Simulation summary

Zn2NCl (Pna21) was studied in GGA-PBE, where its volume equals 17.9 Å³/atom. ThIr₂C (P6₂22, No. 180) was studied in r²SCAN, where its density equals 15.79 g/cm³, its energy above competing phases equals 194 meV/atom, its cohesive energy equals 7.41 eV/atom and its states at Fermi level equals 0.29 per eV per atom.